Relaxed structures from a DFT study of Rh(hfac)(CO)2 adsorbed on Rh(211) precovered with 5.6 CH3 per nm²

They can include metastable forms and reference structures, such as a clean host or a free molecule. Learned potentials proposed many of the starting structures, and made any amorphous part.

A slab (C17F6H31O4Rh121), relaxed in rev-vdW-DF2 with the first 60 atoms held:
179
Lattice="13.4753 0 0 -2.6951 13.2031 0 0 0 27.5" pbc="T T F"
Rh 6.738 0 6
Rh -0.27 1.32 6
Rh 6.199 2.641 6
Rh -0.808 3.961 6
Rh 5.66 5.281 6
Rh -1.347 6.601 6
Rh 5.121 7.922 6
Rh -1.887 9.242 6
Rh 4.582 10.562 6
Rh -2.426 11.883 6
Rh 2.156 0.44 6.778
Rh 8.624 1.76 6.778
Rh 1.617 3.081 6.778
Rh 8.085 4.401 6.778
Rh 1.078 5.721 6.778
Rh 7.546 7.042 6.778
Rh 0.539 8.362 6.778
Rh 7.007 9.682 6.778
Rh 0 11.002 6.778
Rh 6.468 12.323 6.778
Rh 11.05 0.88 7.556
Rh 4.043 2.2 7.556
Rh 10.511 3.521 7.556
Rh 3.504 4.841 7.556
Rh 9.972 6.161 7.556
Rh 2.965 7.482 7.556
Rh 9.433 8.802 7.556
Rh 2.426 10.122 7.556
Rh 8.894 11.443 7.556
Rh 1.887 12.763 7.556
Rh 0 0 8.334
Rh 6.468 1.32 8.334
Rh -0.539 2.641 8.334
Rh 5.929 3.961 8.334
Rh -1.078 5.281 8.334
Rh 5.39 6.601 8.334
Rh -1.617 7.922 8.334
Rh 4.851 9.242 8.334
Rh -2.156 10.562 8.334
Rh 4.312 11.883 8.334
Rh 8.894 0.44 9.112
Rh 1.887 1.76 9.112
Rh 8.355 3.081 9.112
Rh 1.347 4.401 9.112
Rh 7.816 5.721 9.112
Rh 0.808 7.042 9.112
Rh 7.277 8.362 9.112
Rh 0.27 9.682 9.112
Rh 6.738 11.002 9.112
Rh -0.269 12.323 9.112
Rh 4.312 0.88 9.89
Rh 10.78 2.2 9.89
Rh 3.773 3.521 9.89
Rh 10.241 4.841 9.89
Rh 3.234 6.161 9.89
Rh 9.702 7.482 9.89
Rh 2.695 8.802 9.89
Rh 9.163 10.122 9.89
Rh 2.156 11.443 9.89
Rh 8.624 12.763 9.89
Rh 6.182 2.631 10.649
Rh 5.651 5.287 10.631
Rh 5.106 7.93 10.639
Rh 4.579 10.562 10.632
Rh -2.427 11.882 10.645
Rh 4.022 13.191 10.64
Rh 13.193 1.321 10.651
Rh 12.652 3.96 10.656
Rh 12.108 6.598 10.656
Rh 11.577 9.241 10.656
Rh 2.139 0.431 11.428
Rh 8.595 1.758 11.417
Rh 1.608 3.076 11.392
Rh 8.059 4.395 11.439
Rh 1.048 5.72 11.433
Rh 7.527 7.041 11.415
Rh 0.505 8.349 11.436
Rh 6.991 9.684 11.415
Rh -0.026 10.987 11.434
Rh 6.439 12.318 11.41
Rh 11.054 0.873 12.184
Rh 4.032 2.219 12.243
Rh 10.497 3.506 12.232
Rh 3.502 4.857 12.183
Rh 9.953 6.157 12.21
Rh 2.945 7.484 12.206
Rh 9.446 8.812 12.194
Rh 2.405 10.109 12.178
Rh 8.901 11.444 12.178
Rh 1.882 12.757 12.183
Rh 6.452 1.306 12.989
Rh -0.534 2.649 13.041
Rh 5.916 3.989 12.955
Rh 12.363 5.3 13.012
Rh 5.391 6.628 12.965
Rh 11.84 7.906 13.011
Rh 4.859 9.259 12.995
Rh 11.301 10.572 13.017
Rh 4.301 11.878 12.99
Rh 10.78 13.183 12.999
Rh 8.858 0.426 13.678
Rh 1.869 1.777 13.712
Rh 1.353 4.399 13.714
Rh 7.278 8.394 13.691
Rh 7.757 5.745 13.784
Rh 0.811 7.005 13.812
Rh 0.198 9.655 13.784
Rh 6.7 11.025 13.791
Rh -0.267 12.326 13.77
Rh 8.339 3.081 13.903
Rh 10.729 2.166 14.442
Rh 3.296 6.206 14.442
Rh 2.701 8.794 14.43
Rh 2.158 11.342 14.439
Rh 10.22 4.842 14.474
Rh 9.615 7.495 14.5
Rh 9.113 10.176 14.455
Rh 8.587 12.796 14.453
Rh 4.315 0.769 14.564
Rh 3.78 3.55 14.617
C 0.389 2.791 15.071
Rh 6.157 2.585 15.242
H 12.785 2.571 15.291
H 0.962 2.008 15.63
H 0.6 3.758 15.589
H -1.434 8.745 15.682
C -0.654 9.518 15.685
O 6.487 5.587 15.81
C 6.068 11.183 15.774
C -0.15 12.835 15.826
C 5.795 0.732 15.889
C 8.023 2.85 15.907
C 0.579 6.688 15.867
H 5.313 10.401 15.885
H -1.101 10.478 15.95
H 5.626 12.17 15.978
H -0.463 6.964 16.055
H -1.204 13.066 16.052
H 3.106 0.529 16.209
C 11.133 0.724 16.228
H 0.746 5.649 16.172
C 5.379 5.963 16.244
C 2.639 10.275 16.178
C 11.095 4.861 16.339
C 4.133 5.203 16.251
H 2.855 9.156 16.316
C 9.772 10.76 16.331
H 10.395 11.665 16.327
H 10.738 1.777 16.396
H 11.92 4.145 16.44
H 1.249 7.343 16.444
H 0.146 9.246 16.384
H 0.192 11.977 16.415
C 9.21 7.481 16.529
F 6.055 8.255 16.537
H 6.909 10.993 16.451
H 11.455 5.872 16.552
H 3.522 10.78 16.591
H 12.129 0.69 16.696
C 4.207 3.776 16.716
H 3.296 5.721 16.748
H 10.364 9.909 16.689
O 6.213 0.097 16.79
H 10.406 0.105 16.779
H 8.77 6.511 16.794
H 8.522 8.29 16.799
H 1.751 10.45 16.805
O 8.58 2.857 16.942
O 5.357 3.237 17.041
H 10.262 4.59 17.006
H 10.184 7.622 17.025
H 8.889 10.905 16.971
C 5.425 7.225 17.142
F 1.913 3.963 17.488
F 4.204 7.668 17.541
F 2.948 2.072 17.85
C 3.129 3.408 17.753
F 6.12 6.921 18.262
F 3.499 3.855 18.976

A slab (C17F6H31O4Rh121), relaxed in rev-vdW-DF2 with the first 60 atoms held:
179
Lattice="13.4753 0 0 -2.6951 13.2031 0 0 0 27.5" pbc="T T F"
Rh 6.738 0 6
Rh -0.27 1.32 6
Rh 6.199 2.641 6
Rh -0.808 3.961 6
Rh 5.66 5.281 6
Rh -1.347 6.601 6
Rh 5.121 7.922 6
Rh -1.887 9.242 6
Rh 4.582 10.562 6
Rh -2.426 11.883 6
Rh 2.156 0.44 6.778
Rh 8.624 1.76 6.778
Rh 1.617 3.081 6.778
Rh 8.085 4.401 6.778
Rh 1.078 5.721 6.778
Rh 7.546 7.042 6.778
Rh 0.539 8.362 6.778
Rh 7.007 9.682 6.778
Rh 0 11.002 6.778
Rh 6.468 12.323 6.778
Rh 11.05 0.88 7.556
Rh 4.043 2.2 7.556
Rh 10.511 3.521 7.556
Rh 3.504 4.841 7.556
Rh 9.972 6.161 7.556
Rh 2.965 7.482 7.556
Rh 9.433 8.802 7.556
Rh 2.426 10.122 7.556
Rh 8.894 11.443 7.556
Rh 1.887 12.763 7.556
Rh 0 0 8.334
Rh 6.468 1.32 8.334
Rh -0.539 2.641 8.334
Rh 5.929 3.961 8.334
Rh -1.078 5.281 8.334
Rh 5.39 6.601 8.334
Rh -1.617 7.922 8.334
Rh 4.851 9.242 8.334
Rh -2.156 10.562 8.334
Rh 4.312 11.883 8.334
Rh 8.894 0.44 9.112
Rh 1.887 1.76 9.112
Rh 8.355 3.081 9.112
Rh 1.347 4.401 9.112
Rh 7.816 5.721 9.112
Rh 0.808 7.042 9.112
Rh 7.277 8.362 9.112
Rh 0.27 9.682 9.112
Rh 6.738 11.002 9.112
Rh -0.269 12.323 9.112
Rh 4.312 0.88 9.89
Rh 10.78 2.2 9.89
Rh 3.773 3.521 9.89
Rh 10.241 4.841 9.89
Rh 3.234 6.161 9.89
Rh 9.702 7.482 9.89
Rh 2.695 8.802 9.89
Rh 9.163 10.122 9.89
Rh 2.156 11.443 9.89
Rh 8.624 12.763 9.89
Rh 13.195 1.316 10.638
Rh 6.187 2.644 10.641
Rh 12.657 3.958 10.645
Rh 5.646 5.284 10.65
Rh 12.117 6.603 10.632
Rh 11.578 9.249 10.647
Rh 4.576 10.561 10.648
Rh 4.032 13.201 10.639
Rh 5.103 7.924 10.664
Rh 11.04 11.871 10.657
Rh 2.127 0.422 11.426
Rh 8.593 1.757 11.422
Rh 1.593 3.065 11.413
Rh 1.052 5.721 11.432
Rh 7.529 7.039 11.413
Rh 0.528 8.363 11.408
Rh 6.984 9.681 11.449
Rh -0.023 10.99 11.43
Rh 6.447 12.326 11.429
Rh 8.059 4.403 11.463
Rh 11.058 0.894 12.174
Rh 4.016 2.178 12.184
Rh 10.52 3.526 12.174
Rh 3.494 4.81 12.189
Rh 9.946 6.151 12.19
Rh 2.964 7.462 12.23
Rh 9.44 8.816 12.216
Rh 2.425 10.111 12.241
Rh 8.883 11.437 12.202
Rh 1.872 12.767 12.198
Rh 11.845 7.912 12.946
Rh 13.443 0.018 12.978
Rh 6.432 1.324 12.977
Rh 12.929 2.637 13.027
Rh 5.907 3.952 12.978
Rh 12.387 5.275 13.01
Rh 5.384 6.623 12.98
Rh 4.836 9.27 13.005
Rh 4.303 11.912 12.972
Rh -2.128 10.577 13.169
Rh 8.325 3.101 13.745
Rh 1.326 4.377 13.678
Rh 0.775 7.005 13.732
Rh -0.252 12.31 13.732
Rh 8.87 0.511 13.764
Rh 1.834 1.729 13.806
Rh 7.263 8.414 13.805
Rh 0.287 9.587 13.758
Rh 6.661 11.072 13.793
Rh 7.687 5.691 13.948
Rh 10.819 2.266 14.447
Rh 3.764 3.474 14.406
Rh 9.745 7.475 14.426
Rh 9.106 10.155 14.439
Rh 2.174 11.428 14.443
Rh 10.207 4.886 14.45
Rh 3.202 6.079 14.5
Rh 2.77 8.793 14.532
Rh 8.549 12.771 14.467
Rh 4.351 0.875 14.582
C -1.823 11.238 15.17
C 8.207 1.496 15.54
C -0.22 8.457 15.472
H -0.872 11.823 15.467
H 10.84 11.894 15.503
H 7.871 2.578 15.629
H 0.131 7.397 15.64
H -1.315 8.42 15.567
H 4.822 10.725 15.636
Rh 5.899 7.123 15.665
C 5.821 11.176 15.702
H 7.309 0.91 15.78
H 0.213 1.095 15.786
C 1.202 1.565 15.784
C 7.057 5.444 15.764
C 7.459 8.308 15.76
H -1.745 10.351 15.812
C 10.427 6.117 16.15
H 5.736 12.209 16.052
C 4.545 2.338 16.161
H 1.143 2.574 16.214
H 4.384 3.479 16.19
C 1.994 12.733 16.221
H 1.92 0.955 16.349
H 8.985 1.376 16.309
C 11.507 2.863 16.31
H 12.32 3.599 16.256
O 4.243 5.963 16.344
H 10.15 7.21 16.329
H 0.226 9.054 16.283
H 2.112 11.57 16.269
H 11.486 6.032 16.433
H 6.464 10.605 16.379
H 5.602 2.258 16.451
C 3.026 6.52 16.517
C 8.697 12.485 16.516
C 2.837 7.984 16.634
O 7.135 4.735 16.708
O 8.049 8.829 16.659
H 11.878 1.928 16.752
H 9.768 5.57 16.845
H 8.739 11.416 16.79
H 1.089 12.872 16.833
H 2.879 13.088 16.767
H 10.664 3.251 16.901
H 9.591 12.997 16.903
H 3.881 1.971 16.954
H 1.849 8.246 17.017
H 7.787 12.922 16.954
O 5.133 8.518 17.131
C 3.896 8.729 17.235
F 2.31 4.369 17.319
F 0.826 5.971 17.308
C 2.147 5.698 17.466
F 2.224 10.18 18.212
F 4.29 10.888 18.246
C 3.522 9.786 18.301
F 2.461 6 18.755
F 3.687 9.224 19.521

A slab (C17F6H31O4Rh121), relaxed in rev-vdW-DF2 with the first 60 atoms held:
179
Lattice="13.4753 0 0 -2.6951 13.2031 0 0 0 27.5" pbc="T T F"
Rh 6.738 0 6
Rh -0.27 1.32 6
Rh 6.199 2.641 6
Rh -0.808 3.961 6
Rh 5.66 5.281 6
Rh -1.347 6.601 6
Rh 5.121 7.922 6
Rh -1.887 9.242 6
Rh 4.582 10.562 6
Rh -2.426 11.883 6
Rh 2.156 0.44 6.778
Rh 8.624 1.76 6.778
Rh 1.617 3.081 6.778
Rh 8.085 4.401 6.778
Rh 1.078 5.721 6.778
Rh 7.546 7.042 6.778
Rh 0.539 8.362 6.778
Rh 7.007 9.682 6.778
Rh 0 11.002 6.778
Rh 6.468 12.323 6.778
Rh 11.05 0.88 7.556
Rh 4.043 2.2 7.556
Rh 10.511 3.521 7.556
Rh 3.504 4.841 7.556
Rh 9.972 6.161 7.556
Rh 2.965 7.482 7.556
Rh 9.433 8.802 7.556
Rh 2.426 10.122 7.556
Rh 8.894 11.443 7.556
Rh 1.887 12.763 7.556
Rh 0 0 8.334
Rh 6.468 1.32 8.334
Rh -0.539 2.641 8.334
Rh 5.929 3.961 8.334
Rh -1.078 5.281 8.334
Rh 5.39 6.601 8.334
Rh -1.617 7.922 8.334
Rh 4.851 9.242 8.334
Rh -2.156 10.562 8.334
Rh 4.312 11.883 8.334
Rh 8.894 0.44 9.112
Rh 1.887 1.76 9.112
Rh 8.355 3.081 9.112
Rh 1.347 4.401 9.112
Rh 7.816 5.721 9.112
Rh 0.808 7.042 9.112
Rh 7.277 8.362 9.112
Rh 0.27 9.682 9.112
Rh 6.738 11.002 9.112
Rh -0.269 12.323 9.112
Rh 4.312 0.88 9.89
Rh 10.78 2.2 9.89
Rh 3.773 3.521 9.89
Rh 10.241 4.841 9.89
Rh 3.234 6.161 9.89
Rh 9.702 7.482 9.89
Rh 2.695 8.802 9.89
Rh 9.163 10.122 9.89
Rh 2.156 11.443 9.89
Rh 8.624 12.763 9.89
Rh 6.174 2.644 10.63
Rh 5.644 5.283 10.63
Rh 5.103 7.925 10.637
Rh 4.564 10.563 10.643
Rh 11.043 11.882 10.639
Rh 6.724 0.009 10.665
Rh 13.189 1.319 10.651
Rh 12.656 3.964 10.651
Rh 12.11 6.598 10.651
Rh 11.574 9.239 10.656
Rh 2.137 0.43 11.432
Rh 8.594 1.762 11.425
Rh 1.605 3.074 11.39
Rh 8.065 4.392 11.416
Rh 1.052 5.722 11.43
Rh 7.53 7.038 11.396
Rh 0.518 8.355 11.417
Rh 6.986 9.683 11.411
Rh -0.023 10.996 11.421
Rh 6.435 12.314 11.418
Rh 11.041 0.863 12.192
Rh 10.508 3.5 12.232
Rh 3.498 4.847 12.19
Rh 9.961 6.164 12.201
Rh 2.95 7.464 12.23
Rh 9.443 8.803 12.187
Rh 2.418 10.122 12.19
Rh 8.898 11.436 12.177
Rh 1.874 12.736 12.218
Rh 4.02 2.178 12.272
Rh 5.921 3.995 12.906
Rh 6.499 1.317 13.043
Rh 12.929 2.652 13.037
Rh 12.367 5.316 13.005
Rh 5.404 6.616 12.967
Rh 11.855 7.929 13.024
Rh 4.861 9.242 12.987
Rh 11.293 10.55 13.027
Rh 4.301 11.849 12.993
Rh 10.767 13.177 12.976
Rh 8.885 0.405 13.706
Rh 1.837 1.744 13.721
Rh 1.329 4.425 13.711
Rh 7.79 5.742 13.727
Rh 7.272 8.369 13.676
Rh 0.243 9.68 13.691
Rh 0.771 7.044 13.82
Rh 6.72 10.988 13.806
Rh -0.338 12.314 13.792
Rh 8.385 3.136 13.906
Rh 2.706 8.787 14.414
Rh 4.36 0.822 14.534
Rh 10.744 2.155 14.456
Rh 10.275 4.856 14.475
Rh 3.333 6.186 14.474
Rh 9.621 7.47 14.495
Rh 9.122 10.126 14.458
Rh 8.587 12.768 14.463
Rh 3.615 3.456 14.618
Rh 2.081 11.373 14.639
C 0.283 2.797 15.026
C 6.403 1.015 15.093
Rh 6.11 2.969 15.259
H 12.718 2.594 15.391
H 0.906 2.01 15.542
H 0.557 3.778 15.507
H -2.355 12.49 15.543
O 7.137 0.29 15.735
C -1.271 12.361 15.655
O 6.06 5.196 15.755
H 5.248 10.288 15.837
C 6.185 10.854 15.823
C 8.048 3.074 15.884
C 0.334 7.054 15.859
H -0.599 7.623 15.998
H -1.065 11.386 16.122
C 11.121 0.683 16.244
C 4.94 5.699 16.16
H 0.191 6.014 16.18
H 2.941 8.945 16.233
C 2.541 10.037 16.244
H 6.028 11.863 16.218
C 3.735 4.899 16.316
C 11.149 4.921 16.341
C 1.705 12.621 16.335
H -0.859 13.18 16.253
H 4.031 0.511 16.363
H 10.686 1.72 16.413
H 11.999 4.236 16.444
C 8.901 7.169 16.419
H 1.143 7.513 16.442
H 6.956 10.322 16.393
C 9.79 10.268 16.406
H 11.474 5.949 16.533
F 5.717 7.95 16.512
H 10.772 9.78 16.497
H 8.535 6.15 16.599
H 8.098 7.883 16.63
H 12.114 0.677 16.72
H 2.855 5.403 16.738
H 9.862 11.319 16.711
H 10.409 0.038 16.785
C 3.874 3.494 16.795
H 3.358 10.55 16.771
O 8.565 3.038 16.939
H 1.642 9.977 16.874
H 0.889 12.107 16.854
H 2.629 12.627 16.925
H 10.335 4.629 17.019
H 9.788 7.38 17.038
H 9.041 9.744 17.015
O 5.018 2.945 17.094
C 5.106 6.899 17.102
F 1.585 3.704 17.577
F 3.919 7.345 17.598
F 2.507 1.728 17.708
C 2.766 3.056 17.775
F 5.862 6.535 18.164
F 3.151 3.326 19.042

A slab (C17F6H31O4Rh121), relaxed in rev-vdW-DF2 with the first 60 atoms held:
179
Lattice="13.4753 0 0 -2.6951 13.2031 0 0 0 27.5" pbc="T T F"
Rh 6.738 0 6
Rh -0.27 1.32 6
Rh 6.199 2.641 6
Rh -0.808 3.961 6
Rh 5.66 5.281 6
Rh -1.347 6.601 6
Rh 5.121 7.922 6
Rh -1.887 9.242 6
Rh 4.582 10.562 6
Rh -2.426 11.883 6
Rh 2.156 0.44 6.778
Rh 8.624 1.76 6.778
Rh 1.617 3.081 6.778
Rh 8.085 4.401 6.778
Rh 1.078 5.721 6.778
Rh 7.546 7.042 6.778
Rh 0.539 8.362 6.778
Rh 7.007 9.682 6.778
Rh 0 11.002 6.778
Rh 6.468 12.323 6.778
Rh 11.05 0.88 7.556
Rh 4.043 2.2 7.556
Rh 10.511 3.521 7.556
Rh 3.504 4.841 7.556
Rh 9.972 6.161 7.556
Rh 2.965 7.482 7.556
Rh 9.433 8.802 7.556
Rh 2.426 10.122 7.556
Rh 8.894 11.443 7.556
Rh 1.887 12.763 7.556
Rh 0 0 8.334
Rh 6.468 1.32 8.334
Rh -0.539 2.641 8.334
Rh 5.929 3.961 8.334
Rh -1.078 5.281 8.334
Rh 5.39 6.601 8.334
Rh -1.617 7.922 8.334
Rh 4.851 9.242 8.334
Rh -2.156 10.562 8.334
Rh 4.312 11.883 8.334
Rh 8.894 0.44 9.112
Rh 1.887 1.76 9.112
Rh 8.355 3.081 9.112
Rh 1.347 4.401 9.112
Rh 7.816 5.721 9.112
Rh 0.808 7.042 9.112
Rh 7.277 8.362 9.112
Rh 0.27 9.682 9.112
Rh 6.738 11.002 9.112
Rh -0.269 12.323 9.112
Rh 4.312 0.88 9.89
Rh 10.78 2.2 9.89
Rh 3.773 3.521 9.89
Rh 10.241 4.841 9.89
Rh 3.234 6.161 9.89
Rh 9.702 7.482 9.89
Rh 2.695 8.802 9.89
Rh 9.163 10.122 9.89
Rh 2.156 11.443 9.89
Rh 8.624 12.763 9.89
Rh 13.195 1.314 10.635
Rh 6.179 2.634 10.648
Rh 12.651 3.972 10.636
Rh 5.65 5.284 10.64
Rh 5.108 7.925 10.643
Rh 4.578 10.56 10.634
Rh 11.048 11.879 10.649
Rh 6.717 0.003 10.669
Rh 12.106 6.602 10.662
Rh 11.583 9.242 10.658
Rh 2.131 0.432 11.444
Rh 8.599 1.758 11.416
Rh 1.592 3.085 11.404
Rh 8.056 4.393 11.424
Rh 1.038 5.727 11.438
Rh 7.534 7.045 11.404
Rh 0.513 8.347 11.441
Rh 6.991 9.684 11.417
Rh -0.022 10.988 11.443
Rh 6.438 12.314 11.41
Rh 11.05 0.872 12.176
Rh 4.03 2.187 12.215
Rh 10.487 3.507 12.221
Rh 3.487 4.85 12.183
Rh 9.94 6.159 12.204
Rh 2.954 7.469 12.231
Rh 9.455 8.812 12.198
Rh 2.409 10.109 12.187
Rh 8.899 11.44 12.181
Rh 1.888 12.758 12.187
Rh 12.899 2.643 12.932
Rh 5.904 3.962 12.944
Rh 6.485 1.313 13.046
Rh 12.356 5.288 13.017
Rh 5.412 6.624 12.963
Rh 11.845 7.907 13.014
Rh 4.86 9.252 12.996
Rh 11.31 10.573 13.022
Rh 4.311 11.867 13.002
Rh 10.773 13.185 13.006
Rh 8.879 0.42 13.68
Rh 1.798 1.774 13.707
Rh 1.28 4.347 13.749
Rh 7.784 5.733 13.749
Rh 7.28 8.384 13.686
Rh 0.814 6.986 13.815
Rh 0.21 9.649 13.795
Rh 6.711 11.013 13.802
Rh -0.249 12.343 13.793
Rh 8.371 3.079 13.9
Rh 10.799 2.184 14.427
Rh 2.709 8.793 14.444
Rh 2.169 11.353 14.449
Rh 4.334 0.837 14.535
Rh 3.678 3.531 14.47
Rh 10.24 4.851 14.48
Rh 3.398 6.178 14.473
Rh 9.614 7.492 14.503
Rh 9.133 10.176 14.459
Rh 8.587 12.8 14.454
Rh 6.112 2.907 15.338
C 0.833 3.089 15.429
H 1.032 1.977 15.541
C 5.982 0.941 15.635
H -0.253 3.181 15.573
O 6.114 5.124 15.614
H -1.401 8.777 15.719
C -0.585 9.513 15.718
C 6.151 10.979 15.814
C -0.044 12.883 15.843
C 8.082 2.866 15.86
C 0.586 6.621 15.867
H 5.465 10.131 15.916
C 4.947 5.643 15.983
H -0.979 10.487 16.016
H 0.636 5.559 16.131
H -0.418 6.999 16.081
H 5.646 11.921 16.066
H -1.077 13.145 16.12
H 3.253 0.57 16.211
C 11.326 0.785 16.193
C 2.702 10.291 16.18
H 1.387 3.552 16.253
H 2.937 9.176 16.323
C 9.855 10.759 16.312
H 10.556 11.603 16.26
O 6.497 0.219 16.424
H 10.963 1.85 16.367
C 3.849 4.715 16.409
C 11.004 4.927 16.391
H 1.33 7.187 16.447
F 5.872 7.826 16.421
H 0.218 9.189 16.39
H 0.301 12.024 16.43
C 9.023 7.5 16.49
H 7.026 10.827 16.457
H 12.355 0.742 16.579
H 11.774 4.162 16.558
H 11.426 5.92 16.577
H 3.594 10.811 16.55
H 2.935 5.226 16.736
H 8.523 6.549 16.721
H 8.353 8.336 16.724
H 10.373 9.87 16.691
H 10.63 0.195 16.814
H 1.831 10.462 16.831
O 8.627 2.72 16.892
H 10.13 4.741 17.033
C 5.157 6.814 16.959
H 9.002 11.008 16.959
H 9.966 7.592 17.052
O 5.286 3.015 17.349
C 4.201 3.647 17.312
F 3.979 7.338 17.405
F 5.828 6.388 18.059
F 2.787 1.974 18.261
C 3.214 3.25 18.439
F 2.114 4.041 18.483
F 3.823 3.322 19.634

A slab (C17F6H31O4Rh121), relaxed in rev-vdW-DF2 with the first 60 atoms held:
179
Lattice="13.4753 0 0 -2.6951 13.2031 0 0 0 32.5" pbc="T T F"
Rh 6.738 0 6
Rh -0.27 1.32 6
Rh 6.199 2.641 6
Rh -0.808 3.961 6
Rh 5.66 5.281 6
Rh -1.347 6.601 6
Rh 5.121 7.922 6
Rh -1.887 9.242 6
Rh 4.582 10.562 6
Rh -2.426 11.883 6
Rh 2.156 0.44 6.778
Rh 8.624 1.76 6.778
Rh 1.617 3.081 6.778
Rh 8.085 4.401 6.778
Rh 1.078 5.721 6.778
Rh 7.546 7.042 6.778
Rh 0.539 8.362 6.778
Rh 7.007 9.682 6.778
Rh 0 11.002 6.778
Rh 6.468 12.323 6.778
Rh 11.05 0.88 7.556
Rh 4.043 2.2 7.556
Rh 10.511 3.521 7.556
Rh 3.504 4.841 7.556
Rh 9.972 6.161 7.556
Rh 2.965 7.482 7.556
Rh 9.433 8.802 7.556
Rh 2.426 10.122 7.556
Rh 8.894 11.443 7.556
Rh 1.887 12.763 7.556
Rh 0 0 8.334
Rh 6.468 1.32 8.334
Rh -0.539 2.641 8.334
Rh 5.929 3.961 8.334
Rh -1.078 5.281 8.334
Rh 5.39 6.601 8.334
Rh -1.617 7.922 8.334
Rh 4.851 9.242 8.334
Rh -2.156 10.562 8.334
Rh 4.312 11.883 8.334
Rh 8.894 0.44 9.112
Rh 1.887 1.76 9.112
Rh 8.355 3.081 9.112
Rh 1.347 4.401 9.112
Rh 7.816 5.721 9.112
Rh 0.808 7.042 9.112
Rh 7.277 8.362 9.112
Rh 0.27 9.682 9.112
Rh 6.738 11.002 9.112
Rh -0.269 12.323 9.112
Rh 4.312 0.88 9.89
Rh 10.78 2.2 9.89
Rh 3.773 3.521 9.89
Rh 10.241 4.841 9.89
Rh 3.234 6.161 9.89
Rh 9.702 7.482 9.89
Rh 2.695 8.802 9.89
Rh 9.163 10.122 9.89
Rh 2.156 11.443 9.89
Rh 8.624 12.763 9.89
Rh 6.186 2.642 10.649
Rh 5.649 5.279 10.65
Rh 11.576 9.244 10.649
Rh 11.039 11.881 10.649
Rh 13.192 1.317 10.651
Rh 12.65 3.959 10.652
Rh 12.118 6.599 10.653
Rh 5.107 7.918 10.651
Rh 4.565 10.561 10.652
Rh 4.033 13.201 10.653
Rh 2.133 0.434 11.418
Rh 8.596 1.756 11.409
Rh 1.587 3.08 11.417
Rh 8.063 4.406 11.422
Rh 1.051 5.704 11.419
Rh 7.523 7.035 11.419
Rh 0.511 8.357 11.408
Rh 6.977 9.68 11.417
Rh -0.022 11.007 11.422
Rh 6.441 12.306 11.418
Rh 11.046 0.877 12.187
Rh 4.046 2.202 12.181
Rh 10.522 3.526 12.18
Rh 3.483 4.838 12.227
Rh 9.979 6.16 12.189
Rh 2.961 7.478 12.188
Rh 9.436 8.803 12.18
Rh 2.437 10.128 12.18
Rh 8.873 11.439 12.227
Rh 1.893 12.762 12.189
Rh 0.004 0 13.003
Rh 6.468 1.325 13.029
Rh 12.929 2.642 13.015
Rh 5.936 3.965 13.002
Rh 12.378 5.282 13.038
Rh 5.395 6.601 13.005
Rh -1.618 7.927 13.028
Rh 4.843 9.243 13.014
Rh -2.149 10.566 13.001
Rh 4.292 11.884 13.038
Rh 8.851 0.431 13.69
Rh 1.855 1.757 13.684
Rh 8.358 3.079 13.708
Rh 0.765 7.032 13.689
Rh 7.246 8.357 13.684
Rh 0.272 9.681 13.708
Rh 1.305 4.385 13.816
Rh 7.769 5.722 13.837
Rh 6.696 10.986 13.81
Rh -0.32 12.325 13.835
Rh 4.255 0.916 14.449
Rh 3.774 3.527 14.445
Rh 3.218 6.16 14.447
Rh 9.646 7.517 14.449
Rh 9.164 10.128 14.444
Rh 8.61 12.761 14.446
Rh 10.728 2.149 14.452
Rh 10.174 4.831 14.459
Rh 2.638 8.75 14.452
Rh 2.084 11.433 14.458
C 0.822 4.214 15.84
H 6.029 5.577 15.825
C 7.128 5.617 15.826
C 6.194 10.806 15.827
H -2.09 12.181 15.802
C -0.991 12.237 15.815
H -0.153 3.713 15.897
H 5.22 10.302 15.873
C 4.512 2.162 16.132
C 9.908 8.752 16.135
C 11.346 1.08 16.166
C 3.209 7.666 16.171
H 4.211 3.256 16.318
H 7.543 4.706 16.28
H 0.758 5.221 16.281
H 3.305 6.534 16.35
H 9.626 9.853 16.307
H -0.567 11.337 16.285
H 6.124 11.811 16.27
H 8.734 13.151 16.344
H 5.583 2.117 16.38
H 1.587 3.62 16.365
C 10.837 5.098 16.39
H 11.686 5.795 16.402
H 7.474 6.508 16.371
H 10.98 8.695 16.381
H 6.956 10.213 16.354
C 2.755 11.708 16.384
H 3.595 12.417 16.392
H -0.662 13.14 16.352
H 12.315 1.502 16.474
H 4.164 8.096 16.511
H 10.529 1.375 16.847
H 11.143 4.121 16.793
H 2.371 7.947 16.832
H 3.077 10.735 16.782
H 3.897 1.603 16.856
H 9.285 8.211 16.867
H 9.986 5.499 16.963
H 1.903 12.096 16.963
F 8.61 11.093 18.375
F 7.197 12.692 18.846
H 10.849 11.595 18.931
F 3.077 0.364 18.97
F -0.281 11.485 19.07
C 8.209 11.955 19.339
C 10.677 12.473 19.548
C -0.276 12.661 19.733
C 9.362 12.85 19.835
C -1.697 13.171 20.048
F 7.729 11.222 20.372
O 11.649 0.635 20.522
O 1.01 1.014 20.77
F 0.424 12.493 20.872
Rh 12.839 2.014 21.445
C 11.358 2.933 22.053
C 0.428 3.269 22.282
O 10.434 3.503 22.429
O 1.092 4.048 22.804
